First-principles data

methylated amorphous SiO₂ with 2.8 Si-CH₃/nm² and 1.4 OH/nm² (model of SiOCH), tetrakis(dimethylamido)hafnium adsorbed on a full inhibitor layer of bis(dimethylamino)dimethylsilane (bound by SiMe2(NMe2)2 + H* → SiC4H12N* + C2H7N; 0.7 per nm²), surface cell area 1.45 nm² / transition-state theory on optB88-vdW//r2SCAN+rVV10 (remark: not checked against measurements; one patch of a glass that a learned potential made; the slab may have a lower form; with estimated vibrations) / Arrhenius activation energy of molecular desorption at 250 °C: 1.02 eV / common logarithm of k_des in s⁻¹ for the molecularly adsorbed species leaving intact at 150 °C: 6.9 / common logarithm of k_des in s⁻¹ for the molecularly adsorbed species leaving intact at 250 °C: 9.3 / common logarithm of k_des in s⁻¹ for the molecularly adsorbed species leaving intact at 350 °C: 10.8